According to PET-OMat-S (machine-learned potential), Au$_{4}$Ni$_{3}$ [I4/mmm, No. 139] has a bulk elastic modulus of 154 GPa.